When the reaction HfCp(NMe2)3 → C11H22HfN3* + H* (by C-H scission; HfCp(NMe2)3 = (cyclopentadienyl)tris(dimethylamido)hafnium) at a full inhibitor layer of thiophene (bound by thiophene → C4H4S*; 2.7 per nm²), less one molecule per cell, on bare W(110) surface (1.48 nm² cell, gas at 10 Pa) is calculated with transition-state theory on r2SCAN+rVV10 (remark: not checked against measurements; from a constrained structure, not a true saddle; the true top may be higher; with estimated vibrations), the log10 of the prefactor of the reaction from the adsorbed state in s⁻¹ at 250 °C is 8.2, the log10 of the forward rate constant from the adsorbed state (s⁻¹) at 250 °C is 8.7, the log10 of the rate constant of the reverse reaction in s⁻¹ at 250 °C is 1.2 and the log10 of the reaction probability per surface collision at 250 °C is -1.1.

When an O atom (bonded to 3 Ga at 1.89 to 1.91 Å) in amorphous multicomponent oxide with In, Ga and Zn cations in a mole ratio of 1:1:2 (defect-free, quenched sample 2) is calculated with LAK on r2SCAN geometries (remark: such values missed their lab check; a learned potential made the glass), the ¹⁷O NMR quadrupolar coupling parameter C_Q is 5.19 MHz.